Simulation summary

When *CHCHCCHCCH + *O → *CHCCHCCHC + *OH on Rh(100) is calculated with rev-vdW-DF2, the TS C···H distance (bond cleavage) is 1.36 Å, the d(H–O) at the transition state for the incipient bond is 1.24 Å, the magnitude of the imaginary vibrational wavenumber at the saddle point, slab kept rigid is 1429 cm^-1, the net QTAIM charge on the adsorbate in the transition state is -1.31 e and the ΔE_ZPE‡ for the forward reaction is -0.10 eV. We ran rev-vdW-DF2 on the reaction CH3CH(CH3)OH* → CH3C(CH3)OH* + H* on Ru(0001) precovered with 11.8 F per nm² (1.02 nm² cell) (remark: the barrier may be too high, as the path starts above the reactants' lowest state; the barrier may be too low, as DFT didn't follow the whole path) and found that its TS C···H distance (bond cleavage) is 1.53 Å, its magnitude of the imaginary vibrational wavenumber at the saddle point, slab kept rigid is 544 cm^-1, its net QTAIM charge on the adsorbate in the transition state is 0.50 e and its ΔE_ZPE‡ for the forward reaction is -0.16 eV.